| compound | symmetry | system | functional | result |
|---|---|---|---|---|
| Ca2Pd3Sb | P63/mmc | - | SOGGA | density of states within about 0.4 eV of the Fermi energy 0.489 states/eV per atom |
| Rh2PtAl | I-4m2 | Ge-on-Al substitution (GeAl), 1 in 8 | DFT (r2SCAN) | unit-cell edge length a 3.870 Å; c lattice constant 7.531 Å; mean dopant–neighbour distance over the 12 closest atoms 2.724 Å; ΔV/V (per-atom volumes) 0.232 % |